Ba4 O12 Sn3 Sr1 [Im-3m], neutral oxygen monovacancy (V$_\text{O}$) (next to 1 Sn), cell size N$_{atoms}$ = 40
functional: r2SCAN
max. displacement of host atoms: 0.283 angstrom

Br4 Ca1 Tl2 [P-1], neutral hydrogen in an interstitial position (H$_\text{i}$), cell size N$_{atoms}$ = 35
functional: PBEsol
max. displacement of host atoms: 0.872 angstrom